## YScO3 (yttrium orthoscandate) (R3c), using the YLuO3 cell parameters
PBEsol results
average distance from each atom to its closest neighbor: 2.145 Å
average distance from the Sc site to its 6 nearest neighbors: 2.189 Å

## ordered Hf0.25Ti0.75N (Cmmm), +0.75% shear, axes [100] and [010]
r2SCAN results
average distance from each atom to its closest neighbor: 2.143 Å
d_min(Ti–first shell): 2.127 Å
longest Ti–X distance (X = first-shell neighbor): 2.161 Å

## ordered YGa0.5Al0.5O3 (P-6m2), using the Sc2GaAlO6 cell parameters
PBEsol results
average distance from each atom to its closest neighbor: 1.909 Å
average distance from the Y site to its 6 nearest neighbors: 2.164 Å

## ordered ZnS0.5Te0.5 (P3m1), +2.25% shear, axes [1-100] and [11-20]
PBE results
average distance from each atom to its closest neighbor: 2.455 Å
d_min(Zn–first shell): 2.346 Å
longest Zn–X distance (X = first-shell neighbor): 2.660 Å

## Al2GaN7Sc4 (I4mm), (110) plane strained biaxially by +2.25%, remaining dimensions unchanged
PBE results
average distance from each atom to its closest neighbor: 2.109 Å
d_min(N–first shell): 1.994 Å
longest N–X distance (X = first-shell neighbor): 2.449 Å

## As3Hg4Rb (P4/mmm), using the CsHg4As3 cell parameters
PBE results
average distance from each atom to its closest neighbor: 2.962 Å

## N2NaNb (R-3m), +2% [1-100] uniaxial strain, lateral dimensions fixed
r2SCAN results
average distance from each atom to its closest neighbor: 2.210 Å
d_min(N–first shell): 2.112 Å
longest N–X distance (X = first-shell neighbor): 2.134 Å

## CaSi2Sn2Zr (Imm2), using the CaZrGe2Si2 cell parameters
PBE results
average distance from each atom to its closest neighbor: 2.633 Å
average distance from the Sn site to its first coordination shell: 2.524 Å

## Li2SrSnS4 (I-42m), +2.4% uniaxial strain along [100], other dimensions held
PBEsol results
average distance from each atom to its closest neighbor: 2.507 Å
d_min(Li–first shell): 2.461 Å
longest Li–X distance (X = first-shell neighbor): 2.504 Å

## GeH2 (germanium dihydride) (P4_32_12), +2.25% shear, axes [100] and [001]
rev-vdW-DF2 results
average distance from each atom to its closest neighbor: 1.668 Å
d_min(H–first shell): 1.667 Å
longest H–X distance (X = first-shell neighbor): 1.670 Å

## δ-gallium monoselenide, +1% [11-20] uniaxial strain, lateral dimensions fixed
r2SCAN+D3(BJ) results
average distance from each atom to its closest neighbor: 2.445 Å
d_min(Se–first shell): 2.458 Å
longest Se–X distance (X = first-shell neighbor): 2.465 Å

## HfNbO4 (R-3m), using the HfTiO4 cell parameters
PBEsol results
average distance from each atom to its closest neighbor: 2.109 Å
average distance from the Nb site to its 8 nearest neighbors: 2.113 Å

## ordered AlAs0.5Sb0.5 (R3m), -4.5% [0001] uniaxial strain, lateral dimensions fixed
PBEsol results
average distance from each atom to its closest neighbor: 2.476 Å
d_min(As–first shell): 2.412 Å
longest As–X distance (X = first-shell neighbor): 2.500 Å

## AgPt3 (Pm-3m), using the AgAl3 cell parameters
PBE results
average distance from each atom to its closest neighbor: 2.883 Å
average distance from the Pt site to its 12 nearest neighbors: 2.883 Å

## SeTeW, nanosheet, uniaxial strain of +1% parallel to the shortest primitive vector, no Poisson relaxation
PBEsol results
average distance from each atom to its closest neighbor: 2.583 Å
geometric thickness (center to center of the outermost atoms): 3.756 Å
d_min(W–first shell): 2.520 Å
longest W–X distance (X = first-shell neighbor): 2.716 Å

## O6PbSrTi2 (P4/mmm), (001) plane strained biaxially by +1.5%, remaining dimensions unchanged
r2SCAN results
average distance from each atom to its closest neighbor: 2.140 Å
d_min(Sr–first shell): 2.774 Å
longest Sr–X distance (X = first-shell neighbor): 2.817 Å

## ScAlO3 (R3c), on the lattice of ScGaO3
PBE results
average distance from each atom to its closest neighbor: 1.970 Å
average distance from the Al site to its 6 nearest neighbors: 2.018 Å

## Pb2CuTeO6 (I4/m), +2% biaxial strain in the (001) plane, other dimensions held
r2SCAN results
average distance from each atom to its closest neighbor: 2.108 Å
d_min(O–first shell): 1.930 Å
longest O–X distance (X = first-shell neighbor): 2.015 Å

## ordered In0.5Ga0.5P0.75As0.25 (Cm), using the In2Ga2P3Sb cell parameters
PBEsol results
average distance from each atom to its closest neighbor: 2.465 Å
average distance from the As site to its 4 nearest neighbors: 2.562 Å

## Ba2BiIn (Amm2), +2.4% shear, axes [100] and [001]
PBE results
average distance from each atom to its closest neighbor: 3.425 Å
d_min(Bi–first shell): 3.167 Å
longest Bi–X distance (X = first-shell neighbor): 3.184 Å

## MoO6Te, nanosheet, strained +4.5% along both in-plane axes
PBEsol results
average distance from each atom to its closest neighbor: 1.825 Å
geometric thickness (center to center of the outermost atoms): 6.095 Å

## MoSe2Te2Ti (P-6m2), (0001) plane strained biaxially by +1.6%, remaining dimensions unchanged
PBE+D3(BJ) results
average distance from each atom to its closest neighbor: 2.658 Å
d_min(Ti–first shell): 2.744 Å
longest Ti–X distance (X = first-shell neighbor): 2.744 Å

## AgGe2Y2 (P4/mbm), using the MgY2Ge2 cell parameters
PBE results
average distance from each atom to its closest neighbor: 2.789 Å
average distance from the Ag site to its 4 nearest neighbors: 2.874 Å

## Hg7S6Se (R3m), using the Cd7S6Se cell parameters
PBE results
average distance from each atom to its closest neighbor: 2.574 Å
average distance from the Hg site to its 4 nearest neighbors: 2.586 Å